[HSE06] beta-silicon nitride, Ag incorporated on the Si sublattice, minimum-energy configuration at every charge state (remark: it may have changed its form; not checked against measurements): formation enthalpy change of the defect in charge state -3 with -2% equibiaxial strain in the (001) plane, Fermi energy at the valence-band edge = 612 meV
[HSE06] 4H-silicon carbide, Ir in an interstitial position, minimum-energy configuration at every charge state (remark: a charge isn't stable at this strain; not checked against measurements): strain-induced shift in formation energy under -2% in-plane biaxial strain on (001), charge state q = 0 = 1246 meV
[HSE06] rhombohedral LaAlO3 (R-3c), vacancy of Al next to a vacancy of O, in its lowest form at each charge (remark: rough, as the host's stress is far from linear; it may have changed its form; not checked against measurements): formation enthalpy change of the defect in charge state -3 with -2% equibiaxial strain in the (001) plane, Fermi energy at the valence-band edge = 98 meV
[HSE06] Ge (germanium), Zn in an interstitial position, minimum-energy configuration at every charge state (remark: a charge isn't stable at this strain): formation enthalpy change of the defect in charge state +2 with -2% equibiaxial strain in the (001) plane, Fermi energy at the valence-band edge = 396 meV, formation enthalpy change of the defect in charge state +2 with +2% equibiaxial strain in the (001) plane, Fermi energy at the valence-band edge = 157 meV, change in defect formation energy at -1% strain under uniaxial stress along [110], charge state +2, Fermi level at the VBM = 183 meV
[HSE06] m-hafnium oxide, Mg incorporated on the Hf sublattice neighboring H in an interstitial position, minimum-energy configuration at every charge state (remark: the pair may not be bound; it may have changed its form; not checked against measurements): formation enthalpy change of the defect in charge state -3 with -2% equibiaxial strain in the (001) plane, Fermi energy at the valence-band edge = 318 meV
[HSE06] wurtzite AlN (P63mc), C on N's site next to O on N's site, in its lowest form at each charge (remark: it may have changed its form; not checked against measurements): formation enthalpy change of the defect in charge state +1 with -2% equibiaxial strain in the (001) plane, Fermi energy at the valence-band edge = -21 meV
[HSE06] alpha-Al2O3 (R-3c), vacancy of O next to interstitial H, in its lowest form at each charge (remark: it may have changed its form; not checked against measurements): formation enthalpy change of the defect in charge state -3 with -2% equibiaxial strain in the (001) plane, Fermi energy at the valence-band edge = 544 meV